Calculated properties

[PET-MAD] Ti2WC3 [P-3m1], (01-12) surface: adsorption energy of whole N2 by a learned potential, which relaxed the structures = -0.30 eV
[PET-MAD] LaRu2ZnP (112) surface [P4/nmm]: adsorption energy of whole N2 by a learned potential, which relaxed the structures = -0.85 eV